Computed values

DFT (r2SCAN) predicts that orthorhombic YCoRu (space group Imma) has a reflectance (450 nm) of 57 %, a reflectance (550 nm) of 62 %, a reflectance (633 nm) of 63 % and a reflectance (650 nm) of 64 %.
DFT (r2SCAN) predicts that Ni2Ge (space group P21/m) has a reflectance (450 nm) of 49 %, a reflectance (550 nm) of 56 %, a reflectance (633 nm) of 61 % and a reflectance (650 nm) of 62 %.
r2SCAN+rVV10 gives trigonal NiTeS (space group P3m1) a reflectance (450 nm) of 60 %, a reflectance (550 nm) of 68 %, a reflectance (633 nm) of 67 % and a reflectance (650 nm) of 66 %.
DFT (r2SCAN) predicts that rhombohedral SrLa2Co (space group R-3m) has a reflectance (450 nm) of 53 %, a reflectance (550 nm) of 52 %, a reflectance (633 nm) of 57 % and a reflectance (650 nm) of 58 %.